Computed values

Au4Ba2Bi3Sn (P-4m2, #115) | r2SCAN+rVV10 | R(450 nm): 48 % | R(550 nm): 53 % | R(633 nm): 55 % | R(650 nm): 55 %
Eu3O6Ta (R-3, #148) | r2SCAN | net magnetic moment μ: 2.0 μB per atom